First-principles data

crystal	symmetry	theory	remark	enthalpy of formation [eV/atom]
MoRuTaW	F-43m	PBE	-	-0.10
Ba4Mg3Fe2As6	Cmcm	PBE	-	-0.68
N2NbV	Pmm2	PBE	doubtful: it includes the strain energy of another functional's geometry	-1.17
Ga8GeO16Sn	P-1	PBEsol	-	-1.88
C2Cd2Co3Ni3	P4mm	LDA	-	-0.03
SSe3SnV	Pm	PBE	doubtful: it includes the strain energy of another functional's geometry	-0.52
PbSn4Te5	I4/mmm	PET-OMAD-S (machine-learned potential)	-	-0.31
Cr6Na3O13	C2/m	PBE+U	-	-2.00
AlB2N3	Fmm2	r2SCAN+rVV10	-	-1.19
Ag3Au2Eu	Cmmm	PBEsol	-	-0.30
ScGe2SbTe5	P3m1	LDA	doubtful: it includes the strain energy of another functional's geometry	-0.39
Ge4TiV	F222	PET-MAD-S 1.6 (machine-learned potential)	-	-0.26
CO8Ti3	P3m1	PBE	-	-2.45
CuIr	P-6m2	PBE	-	0.13
ZrCuSi2	P4/nmm	revTPSS	doubtful: it includes the strain energy of another functional's geometry	-0.63
ordered InAs0.4Sb0.6	R3m	PBE	-	-0.15